DFT results

Calculations on a Zn atom (bonded to 4 O; 3.68 Å from the defect) (the higher in coupling of 2 such) at interstitial H (charge +1; as a hydroxyl; nearest metals Zn at 2.4 Å, Zn at 2.5 Å, Zn at 2.5 Å, Zn at 2.7 Å and In at 3.2 Å) in amorphous mixed oxide of indium, gallium and zinc in the atomic proportions 1:1:4 with r²SCAN (remark: such values missed their lab check; a learned potential made the glass) yield a ⁶⁷Zn quadrupole coupling constant (C_Q) of 14.6 MHz and a quadrupolar asymmetry of 0.79. Calculations on a Zn atom (bonded to 4 O; 2.09 Å from the defect) at an O vacancy (charge 0; the missing O was bonded to 2 Ga and 1 Zn; nearest metals Ga at 1.2 Å, Ga at 1.6 Å, Zn at 2.1 Å, Zn at 2.8 Å and Ga at 3.2 Å) in a-Ga-Zn-O (cation ratio Ga:Zn = 1:1) with r²SCAN (remark: such values missed their lab check; a learned potential made the glass) yield a ⁶⁷Zn quadrupole coupling constant (C_Q) of -19.7 MHz and a quadrupolar asymmetry of 0.74. Calculations on a Zn atom (bonded to 4 O; 2.80 Å from the defect) at interstitial H (charge +1; as a hydroxyl; nearest metals Zn at 2.5 Å, Zn at 2.5 Å, Zn at 2.5 Å, Zn at 2.8 Å and Zn at 2.8 Å) in a-Ga-Zn-O (cation ratio Ga:Zn = 1:2) with HSE06 on r²SCAN geometries (remark: such values missed their lab check; a learned potential made the glass) yield a ⁶⁷Zn quadrupole coupling constant (C_Q) of -16.7 MHz. With r²SCAN, we obtain for a Zn atom (with a share of the trapped electrons; neighbours O at 1.92, 2.03 and 2.09 Å; nearest metal Zn at 2.58 Å; 1.6 Å from the defect) at an O vacancy (charge 0; the missing O was bonded to 3 In and 2 Zn; nearest metals Zn at 1.6 Å, In at 1.9 Å, In at 2.4 Å, Zn at 2.4 Å and In at 2.7 Å) in a-In-Zn-O (cation ratio In:Zn = 1:2) (remark: such values missed their lab check; a learned potential made the glass; includes a lasting rearrangement of the glass; the sign means little, as η is near 1) a ⁶⁷Zn quadrupole coupling constant (C_Q) of -13.0 MHz and a quadrupolar asymmetry of 1. With HSE06 on r²SCAN geometries, we obtain for a Zn atom (bonded to 4 O; 3.72 Å from the defect) at an O vacancy (charge 0; the missing O was bonded to 1 Ga and 2 Zn; nearest metals Zn at 1.6 Å, Zn at 1.6 Å, Ga at 2.4 Å, Zn at 2.7 Å and Zn at 2.8 Å) in a-Ga-Zn-O (cation ratio Ga:Zn = 1:5) (remark: such values missed their lab check; a learned potential made the glass) a ⁶⁷Zn quadrupole coupling constant (C_Q) of 27.2 MHz. Calculations on a Zn atom (bonded to 4 O; to 5 O without the defect; 2.51 Å from the defect) at interstitial H (charge -1; as H on metal; nearest metals In at 1.9 Å, In at 2.0 Å, Zn at 2.5 Å, In at 3.0 Å and In at 3.6 Å) in amorphous mixed oxide of indium, gallium and zinc in the atomic proportions 10:1:1 with LAK on r²SCAN geometries (remark: such values missed their lab check; a learned potential made the glass; usually not the lowest form at this charge) yield a ⁶⁷Zn quadrupole coupling constant (C_Q) of -23.2 MHz. With HSE06 on r²SCAN geometries, we obtain for a Zn atom (bonded to 3 O; to 4 O without the defect; 1.70 Å from the defect) at an O vacancy (charge 0; the missing O was bonded to 1 In and 3 Zn; nearest metals Zn at 1.7 Å, Zn at 1.7 Å, Zn at 1.7 Å, In at 2.5 Å and In at 3.4 Å) in a-In-Zn-O (cation ratio In:Zn = 1:5) (remark: such values missed their lab check; a learned potential made the glass) a ⁶⁷Zn quadrupole coupling constant (C_Q) of 19.7 MHz. With HSE06 on r²SCAN geometries, we obtain for a Zn atom (bonded to 4 O; 3.21 Å from the defect) at an O vacancy holding one H (charge -1; as H on metal; the missing O was bonded to 2 In and 1 Zn; nearest metals Zn at 1.9 Å, In at 2.1 Å, In at 2.2 Å, Zn at 2.6 Å and Zn at 2.9 Å) in a-In-Zn-O (cation ratio In:Zn = 1:3) (remark: such values missed their lab check; a learned potential made the glass; it may ionize in a larger cell; metals trap two of the electrons, and in HSE06 such forms are almost never as stable as charge +1) a ⁶⁷Zn quadrupole coupling constant (C_Q) of -14.8 MHz. Calculations on a Zn atom (bonded to 5 O at 2.03 to 2.19 Å) in amorphous In-Ga-Zn oxide (In:Ga:Zn = 2:1:3) (defect-free, quenched sample 6) with LAK on r²SCAN geometries (remark: such values missed their lab check; a learned potential made the glass) yield a ⁶⁷Zn quadrupole coupling constant (C_Q) of 17.0 MHz. Calculations on a Zn atom (bonded to 4 O at 1.93 to 2.01 Å) in amorphous mixed oxide of indium, gallium and zinc in the atomic proportions 1:3:6 (defect-free, quenched sample 5) with r²SCAN with semicore states (remark: such values missed their lab check; a learned potential made the glass) yield a ⁶⁷Zn quadrupole coupling constant (C_Q) of 13.8 MHz. Calculations on a Zn atom (neighbours O at 1.99, 2.07, 2.11 and 2.49 Å; H at 1.72 Å; nearest metal Ga at 2.93 Å; 1.72 Å from the defect) at an O vacancy holding two H (charge +2; as one H on metal and a hydroxyl; the missing O was bonded to 1 In, 1 Ga and 1 Zn; nearest metals Ga at 2.1 Å, Zn at 2.2 Å, In at 2.7 Å, Ga at 2.8 Å and Zn at 3.1 Å) in amorphous mixed oxide of indium, gallium and zinc in the atomic proportions 1:4:1 with r²SCAN (remark: such values missed their lab check; a learned potential made the glass) yield a ⁶⁷Zn quadrupole coupling constant (C_Q) of 20.9 MHz and a quadrupolar asymmetry of 0.78. Calculations on a Zn atom (bonded to 4 O at 1.90 to 2.14 Å) in amorphous mixed oxide of indium, gallium and zinc in the atomic proportions 2:3:1 (defect-free, quenched sample 5) with r²SCAN with semicore states (remark: such values missed their lab check; a learned potential made the glass) yield a ⁶⁷Zn quadrupole coupling constant (C_Q) of -33.3 MHz. With r²SCAN, we obtain for a Zn atom (with a share of the trapped electrons; neighbours O at 2.08, 2.11 and 2.17 Å; nearest metal Zn at 2.60 Å; 1.56 Å from the defect) at an O vacancy (charge 0; the missing O was bonded to 4 Zn; nearest metals Zn at 1.6 Å, Zn at 1.6 Å, Zn at 1.7 Å, Zn at 2.1 Å and Ga at 3.5 Å) in amorphous mixed oxide of indium, gallium and zinc in the atomic proportions 5:1:6 (remark: such values missed their lab check; a learned potential made the glass) a ⁶⁷Zn quadrupole coupling constant (C_Q) of 14.1 MHz and a quadrupolar asymmetry of 0.62. Calculations on a Zn atom (bonded to 4 O; 2.92 Å from the defect) at an O vacancy (charge +2; the missing O was bonded to 1 In and 2 Ga; nearest metals Ga at 2.4 Å, In at 2.5 Å, Ga at 2.5 Å, Zn at 2.9 Å and Zn at 3.3 Å) in amorphous mixed oxide of indium, gallium and zinc in the atomic proportions 1:3:2 with r²SCAN (remark: such values missed their lab check; a learned potential made the glass) yield a ⁶⁷Zn quadrupole coupling constant (C_Q) of 10.2 MHz and a quadrupolar asymmetry of 0.65. With LAK on r²SCAN geometries, we obtain for a Zn atom (bonded to 4 O; 2.51 Å from the defect) at interstitial H (charge -1; as a hydroxyl; nearest metals Ga at 2.4 Å, Zn at 2.5 Å, Zn at 2.6 Å, Zn at 2.6 Å and Ga at 2.7 Å) in a-Ga-Zn-O (cation ratio Ga:Zn = 2:1) (remark: such values missed their lab check; a learned potential made the glass; metals trap two of the electrons; includes a lasting rearrangement of the glass) a ⁶⁷Zn quadrupole coupling constant (C_Q) of 24.1 MHz. Calculations on a Zn atom (bonded to 4 O; 3.65 Å from the defect) at an O vacancy (charge 0; the missing O was bonded to 2 In, 1 Ga and 1 Zn; nearest metals Ga at 2.2 Å, Zn at 2.2 Å, In at 2.3 Å, In at 2.6 Å and In at 3.0 Å) in amorphous mixed oxide of indium, gallium and zinc in the atomic proportions 2:1:1 with LAK on r²SCAN geometries (remark: such values missed their lab check; a learned potential made the glass; includes a lasting rearrangement of the glass) yield a ⁶⁷Zn quadrupole coupling constant (C_Q) of 26.7 MHz. With LAK on r²SCAN geometries, we obtain for a Zn atom (neighbours O at 1.92, 1.97, 2.00 and 2.21 Å; nearest metal Zn at 2.91 Å; 2.33 Å from the defect) at interstitial H (charge +1; as a hydroxyl; nearest metals Zn at 2.3 Å, Zn at 2.4 Å, Ga at 2.8 Å, Zn at 3.1 Å and Ga at 3.2 Å) in amorphous mixed oxide of indium, gallium and zinc in the atomic proportions 1:1:2 (remark: such values missed their lab check; a learned potential made the glass) a ⁶⁷Zn quadrupole coupling constant (C_Q) of 28.5 MHz and a quadrupolar asymmetry of 0.49. With LAK on r²SCAN geometries, we obtain for a Zn atom (bonded to 4 O; 2.37 Å from the defect) at interstitial H (charge -1; as a hydroxyl; nearest metals Zn at 2.4 Å, Zn at 2.7 Å, Zn at 2.7 Å, In at 2.8 Å and In at 2.9 Å) in a-In-Zn-O (cation ratio In:Zn = 2:1) (remark: such values missed their lab check; a learned potential made the glass; it may ionize in a larger cell; metals trap two of the electrons, and in HSE06 such forms are almost never as stable as charge +1; includes a lasting rearrangement of the glass) a ⁶⁷Zn quadrupole coupling constant (C_Q) of -23.2 MHz. Calculations on a Zn atom (bonded to 4 O; 2.29 Å from the defect) at an O vacancy holding two H (charge +2; as one H on metal and a hydroxyl; the missing O was bonded to 2 Ga and 1 Zn; nearest metals Ga at 1.6 Å, Zn at 2.7 Å, Ga at 2.8 Å, Ga at 2.8 Å and Ga at 3.1 Å) in amorphous In-Ga-Zn oxide (In:Ga:Zn = 1:2:1) with r²SCAN (remark: such values missed their lab check; a learned potential made the glass; the sign means little, as η is near 1) yield a ⁶⁷Zn quadrupole coupling constant (C_Q) of -28.6 MHz and a quadrupolar asymmetry of 0.92. With HSE06 on r²SCAN geometries, we obtain for a Zn atom (bonded to 4 O; to 5 O without the defect; 3.97 Å from the defect) at an O vacancy holding two H (charge +2; as one H on metal and a hydroxyl; the missing O was bonded to 2 In and 1 Ga; nearest metals Ga at 1.7 Å, In at 2.3 Å, In at 2.9 Å, In at 3.3 Å and Zn at 3.4 Å) in amorphous In-Ga-Zn oxide (In:Ga:Zn = 3:1:1) (remark: such values missed their lab check; a learned potential made the glass; includes a lasting rearrangement of the glass) a ⁶⁷Zn quadrupole coupling constant (C_Q) of -23.0 MHz. With HSE06 on r²SCAN geometries, we obtain for a Zn atom (bonded to 4 O; 3.50 Å from the defect) at interstitial H (charge -1; as H on metal; nearest metals Ga at 1.5 Å, Ga at 2.7 Å, Ga at 2.8 Å, Ga at 3.2 Å and Zn at 3.4 Å) in a-Ga-Zn-O (cation ratio Ga:Zn = 5:1) (remark: such values missed their lab check; a learned potential made the glass; usually not the lowest form at this charge; the sign means little, as η is near 1) a ⁶⁷Zn quadrupole coupling constant (C_Q) of -20.1 MHz. Calculations on a Zn atom (bonded to 4 O; 2.62 Å from the defect) at interstitial H (charge -1; as a hydroxyl; nearest metals Zn at 2.5 Å, Zn at 2.6 Å, Zn at 2.7 Å, In at 2.9 Å and Zn at 3.2 Å) in amorphous In-Zn oxide (In:Zn = 1:1) with r²SCAN (remark: such values missed their lab check; a learned potential made the glass; it may ionize in a larger cell; metals trap two of the electrons, and in HSE06 such forms are almost never as stable as charge +1) yield a ⁶⁷Zn quadrupole coupling constant (C_Q) of 15.7 MHz and a quadrupolar asymmetry of 0.61. With LAK on r²SCAN geometries, we obtain for a Zn atom (bonded to 4 O at 1.99 to 2.09 Å) in amorphous mixed oxide of indium, gallium and zinc in the atomic proportions 2:1:2 (defect-free, quenched sample 5) (remark: such values missed their lab check; a learned potential made the glass) a ⁶⁷Zn quadrupole coupling constant (C_Q) of -10.7 MHz.